First-principles data

Formula & Method & Remark & Activation energy relative to the separately adsorbed reactants [eV] \\
\hline
elementary step cyclo[C(C(C)(CH₃))CCC(CH₂)CHCH]* + O* -> cyclo[C(C(C)(CH₃))CCC(CH)CHCH]* + OH* on the Ru(0001) surface & optB88-vdW//rev-vdW-DF2 & the same calculation in rev-vdW-DF2 missed its lab check & 1.64 \\